First-principles data

crystal & symmetry & case & functional & remark & result \\
\hline
alpha-quartz silicon dioxide & P3$_{2}$21 & O vacancy (VO), charge +1, spin 1/2, about C1 symmetry, nucleus: O with 2 Si at 1.61 Å, 4.2 Å from the atom with the most spin, mean of 2 alike & r2SCAN on HSE06 geometries & this charge is never the stable one & ¹⁷O quadrupolar coupling constant C$_{Q}$ -5.13 MHz; Voronoi atomic spin population ρ 0.002 electrons \\
alpha-aluminum oxide & R-3c & C substitutional on Al (CAl), charge +3, spin 1, about C1 symmetry, nucleus: O with 3 Al at 1.79 to 1.86 Å, 2.67 Å from the atom with the most spin & r2SCAN on HSE06 geometries & - & ¹⁷O quadrupolar coupling constant C$_{Q}$ 3.09 MHz; Voronoi atomic spin population ρ 0.085 electrons \\
monoclinic ZrO2 & P21/c & Ge on Zr's site, charge -1, spin 1/2, about C1 symmetry, nucleus: O with 1 Ge at 1.84 Å and 2 Zr at 2.10 to 2.17 Å, 1.84 Å from the atom with the most spin & r2SCAN on HSE06 geometries & this charge is never the stable one & ¹⁷O quadrupolar coupling constant C$_{Q}$ -4.51 MHz; Voronoi atomic spin population ρ 0.077 electrons \\
IGZO & P2/m & complex formed by a F substitutional on O and a N substitutional on O (FO–NO), Ga and Zn ordered in rows, charge +1, spin 1/2, on the O site with 2 Ga and 2 Zn at a mean 2.03 Å and the O site with 3 In and 1 Zn at a mean 2.12 Å, about Cs symmetry, nucleus: O with 2 Ga at 1.88 to 2.21 Å and 2 Zn at 1.96 to 1.98 Å, 2.79 Å from the atom with the most spin, mean of 2 alike & r2SCAN on HSE06 geometries & - & ¹⁷O quadrupolar coupling constant C$_{Q}$ 2.79 MHz; Voronoi atomic spin population ρ 0.034 electrons \\
monoclinic HfO2 & P21/c & S on O's site, charge +1, spin 1/2, on the O site with 3 Hf at a mean 2.08 Å, about C1 symmetry, nucleus: O with 3 Hf at 2.06 to 2.23 Å and 1 S at 2.35 Å, 2.35 Å from the atom with the most spin & r2SCAN on HSE06 geometries & this charge is never the stable one & ¹⁷O quadrupolar coupling constant C$_{Q}$ -3.01 MHz; Voronoi atomic spin population ρ 0.263 electrons \\
α-quartz germania & - & complex formed by the O vacancy and H at an interstitial site ($\mathrm{V_{O}}$–$\mathrm{H_{i}}$), charge 0, spin 1/2, about C1 symmetry, nucleus: O with 1 H at 0.98 Å and 2 Ge at 1.80 to 2.17 Å, 3.75 Å from the atom with the most spin & r2SCAN on HSE06 geometries & this charge is never the stable one & ¹⁷O quadrupolar coupling constant C$_{Q}$ 8.17 MHz; Voronoi atomic spin population ρ 0.018 electrons \\
ordered Hf$_{0.5}$Zr$_{0.5}$O$_{2}$ & Pc & complex formed by a N substitutional on O and the O vacancy (NO–VO), polar orthorhombic phase, Hf and Zr in alternate (001) planes, charge 0, spin 1/2, on the O site with 1 Hf and 2 Zr at a mean 2.11 Å and the O site with 2 Hf and 2 Zr at a mean 2.19 Å, about C1 symmetry, nucleus: O with 2 Hf at 2.04 to 2.13 Å and 1 Zr at 2.16 Å, 3.19 Å from the atom with the most spin & r2SCAN on HSE06 geometries & - & ¹⁷O quadrupolar coupling constant C$_{Q}$ 1.28 MHz; Voronoi atomic spin population ρ 0.048 electrons \\
HfSiO4 & I41/amd & vacancy of O next to a vacancy of Si, charge -1, spin 1/2, about C1 symmetry, nucleus: O with 2 Hf at 1.92 to 1.99 Å, 2.58 Å from the atom with the most spin & r2SCAN on HSE06 geometries & this charge is never the stable one & ¹⁷O quadrupolar coupling constant C$_{Q}$ 1.75 MHz; Voronoi atomic spin population ρ 0.030 electrons \\
beta-Si3N4 & P63/m & vacancy of Si next to interstitial O, charge -3, spin 1/2, about Cs symmetry, nucleus: O with 1 N at 1.33 Å, part of the defect and with the most spin & r2SCAN on HSE06 geometries & - & ¹⁷O quadrupolar coupling constant C$_{Q}$ 15.2 MHz; Voronoi atomic spin population ρ 0.568 electrons \\
zinc(II) oxide & - & complex formed by a N substitutional on O and a N substitutional on O (NO–NO), charge +1, spin 1/2, about C1 symmetry, nucleus: O with 4 Zn at 1.92 to 1.98 Å, 3.82 Å from the atom with the most spin & DD-PBE0 on HSE06 geometries & this charge is never the stable one; the sign means little, as η is near 1 & ¹⁷O quadrupolar coupling constant C$_{Q}$ 0.92 MHz \\
bixbyite indium(III) oxide & - & complex formed by a Mg substitutional on In and the In vacancy (MgIn–VIn), charge 0, spin 1, on the In site with 6 O at a mean 2.18 Å and the In site with 6 O at a mean 2.19 Å, about C1 symmetry, nucleus: O with 3 In at 2.06 to 2.15 Å, 3.61 Å from the atom with the most spin & r2SCAN on HSE06 geometries & - & ¹⁷O quadrupolar coupling constant C$_{Q}$ 5.19 MHz; Voronoi atomic spin population ρ 0.050 electrons \\
monoclinic gallium(III) oxide & - & complex formed by a Ge substitutional on Ga and the Ga vacancy (GeGa–VGa), charge -1, spin 1/2, on the Ga site with 4 O at a mean 1.84 Å and the Ga site with 4 O at a mean 1.84 Å, about Cs symmetry, nucleus: O with 4 Ga at 1.87 to 2.12 Å, 2.56 Å from the atom with the most spin, mean of 2 alike & r2SCAN on HSE06 geometries & this charge is never the stable one & ¹⁷O quadrupolar coupling constant C$_{Q}$ -2.25 MHz; Voronoi atomic spin population ρ 0.046 electrons \\
magnesia & - & complex formed by the Mg vacancy and H at an interstitial site ($\mathrm{V_{Mg}}$–$\mathrm{H_{i}}$), charge +1, spin 1, about Cs symmetry, nucleus: O with 6 Mg at 2.08 to 2.14 Å, 5.11 Å from the atom with the most spin, mean of 2 alike & r2SCAN on HSE06 geometries & HSE06, which gave the structure, may spread the hole too far & ¹⁷O quadrupolar coupling constant C$_{Q}$ -0.70 MHz; Voronoi atomic spin population ρ 0.037 electrons \\
anatase titania & I4$_{1}$/amd & Cu substitutional on Ti (CuTi), charge 0, spin 3/2, about C2v symmetry, nucleus: O with 2 Ti at 1.92 Å and 1 Cu at 1.97 Å, 1.97 Å from the atom with the most spin & r2SCAN on HSE06 geometries & a lower, rearranged state exists; the sign means little, as η is near 1 & ¹⁷O quadrupolar coupling constant C$_{Q}$ -3.51 MHz \\